Calculated properties

BaHf(PO4)2 (space group C2/m, monoclinic) / DFT-HSE06 / electronic permittivity 2.72 / refractive index 1.65 / birefringence 0.019 / reflectance below the gap 0.060 / electronic polarisability 15.6 Å³ per formula unit
ZnBeO2 (space group I-42d, tetragonal), p-type conduction / r²SCAN with spin–orbit coupling / Seebeck coefficient at 900 K (doping 1e+18 per cm³) 860 μV/K / Seebeck coefficient at 900 K (doping 1e+19 per cm³) 662 μV/K / Seebeck coefficient at 900 K (doping 1e+20 per cm³) 464 μV/K / Seebeck coefficient at 900 K (doping 1e+21 per cm³) 272 μV/K